methylated amorphous SiO2 with 2.8 × 10¹⁴ Si-CH3/cm² and 1.4 × 10¹⁴ OH/cm² (SiOCH model), chlorotrimethylsilane adsorbed, 1.45 nm² cell by optB88-vdW//r2SCAN+rVV10 (remark: not checked against measurements; one patch of a glass that a learned potential made; the slab may have a lower form) => non-dissociative adsorption energy (negative if bound) -0.79 eV
a-Si3N4 with 4.3 NH2/nm² and 4.3 NH/nm², MoO2Cl2 adsorbed on a full inhibitor layer of HCOOH (bound by HCOOH + NH2* → CHO2* + NH3; 4.3 per nm²), less one molecule per cell,, 1.16 nm² cell by r2SCAN+rVV10 (remark: not checked against measurements; one patch of a glass that a learned potential made; the slab has a lower form) => non-dissociative adsorption energy (negative if bound) -1.15 eV